Within DFT-r2SCAN, interstitial H near the interface of orthorhombic Hf0.5Zr0.5O2(100) on amorphous Al2O3 (1.4 Å into the orthorhombic Hf0.5Zr0.5O2 from interface 1, bonded to 1 O + 1 Zr at charge +1, bonded to 2 Hf + 1 Zr at charge -2) (remark: one site in one model; one charge is only metastable; the H stays a proton, with its electrons on the stack's own atoms; the same calculation in HSE06 missed its lab check) is found to have an ε(+1/0) above the valence band of orthorhombic-phase Hf0.5Zr0.5O2 of 4.51 eV. Within HISS, an O vacancy with 2 N in place of 2 O beside it near the interface of orthorhombic Hf0.5Zr0.5O2(100) on amorphous SiO2 (0.3 Å from interface 1, on the orthorhombic Hf0.5Zr0.5O2 side) (remark: one site in one model; a metastable level in HSE06; the defect moves or rebonds away from this site; a nearby site is lower; a lower state of another sort isn't counted; includes a wider rearrangement of the stack; the same calculation in HSE06 missed its lab check) is found to have an ε(+5/+4) above the valence band of orthorhombic-phase Hf0.5Zr0.5O2 of 3.06 eV.